DFT results

TiZn, (110)-oriented film, about 9 Å thick, with palladium in place of the outermost zinc
functional: DFT-LDA
electronic DOS in a window of about ±0.2 eV centered on the Fermi energy: 0.909 states/eV per atom

In₂Ga₂AlSb₃As₂ in Cm
functional: MACE-MPA-0 (machine-learned potential)
E_form: -0.20 eV/atom

Ni₂AuSn, (110)-oriented film, approximately 9 Å thick
functional: GGA-PBEsol
workfunction: 4.86 eV

TaCrC₂ in P6̄m2, (112̄0) slab, thickness t = 7.2 Å
functional: GGA-PBE
remark: doubtful
electronic DOS in a window of about ±0.2 eV centered on the Fermi energy: 0.977 states/eV per atom

ordered Ta₀.₅Nb₀.₅C in R3̄m, (112̄0) slab, thickness t = 4.7 Å
functional: PET-OMat-S (machine-learned potential)
surface energy σ: 2.97 J m-2

ordered SnS₀.₄Se₀.₆ in R3̄m, (112̄0) slab, thickness t = 6.3 Å
functional: SevenNet-0 (machine-learned potential)
surface energy σ: 0.33 J m-2

FeTeS in P2₁/c, (010) slab, thickness t = 8.9 Å
functional: GGA-PBE
remark: doubtful
workfunction: 4.63 eV

GaS in R3̄m, 2D sheet, 1-layer
functional: r²SCAN+D3(BJ)
average nearest-neighbor distance ⟨d_NN⟩: 2.330 angstrom
distance between the outermost atomic planes: 4.577 angstrom
lattice parameter a: 3.583 angstrom

WHfO4 in Pmmm, (100) surface, 7.6 Å film
functional: GGA-PBEsol
workfunction: 3.53 eV

PdTe₂ in Pa3̄, point defect Pt_Pd, on 1 of 8 sublattice sites
functional: AM05
remark: doubtful
calculated E_LUMO − E_HOMO: 0.063 eV

lonsdaleite (C), (101̄0) slab, 6.5 Å slab, dangling bonds saturated with H
functional: PBE+D3(BJ)
E_vac − E_CBM: 0.94 eV

Sc₂TaNbO₈ in P1
functional: GGA-PBEsol
mass density: 6.332 g/cc
average nearest-neighbor distance ⟨d_NN⟩: 1.989 angstrom
lattice parameter a: 5.004 angstrom
unit cell dimension b: 5.073 angstrom
c-axis lattice parameter: 5.148 angstrom
average distance between Ta and its 7 nearest neighbours: 2.059 angstrom

Ba2SbVO6 in Pm
functional: GGA-PBE
lattice parameter a: 4.047 angstrom
unit cell dimension b: 6.478 angstrom
c-axis lattice parameter: 7.399 angstrom
mass density: 4.834 g/cc
average nearest-neighbor distance ⟨d_NN⟩: 2.026 angstrom
lattice angle β of the conventional cell: 105.8 deg

fluorite-type NiSi₂, neutral point defect Ni_Si, 24-atom supercell
functional: GGA-PBEsol
electronic DOS in a window of about ±0.4 eV centered on the Fermi energy: 0.305 states/eV per atom

ordered CdS₀.₅Se₀.₅ in P3m1, (112̄0) slab, thickness t = 8.4 Å
functional: GGA-PBE
ionization potential (IP): 5.95 eV

Co₂NiSi₆ in P3̄m1
functional: DFT-LDA
lattice parameter a: 3.739 angstrom
c-axis lattice parameter: 9.219 angstrom
mass density: 5.133 g/cc
average nearest-neighbor distance ⟨d_NN⟩: 2.274 angstrom
shortest interatomic distance: 2.255 angstrom